* O vacancy near the interface of HfO₂/SiO₂ on Si(110), 1.2 Å into the amorphous SiO2 from interface 1, the upper (110) face of Si against SiO2, at a site bonded to 2 Si: TASK (remark: one site in one model; one charge is only metastable; not converged with the cell's size; the same calculation in HSE06 missed its lab check) Et − Ev (+2/+1), Si -0.10 eV
* missing O atom with added F near the SiO₂/Si(001) interface (model 3), 5.6 Å into the amorphous SiO2 from interface 1: TASK (remark: one site in one model; one charge is only metastable; the same calculation in HSE06 missed its lab check) Et − Ev (+1/0), Si 1.01 eV, Et − Ev (0/-1), Si 1.13 eV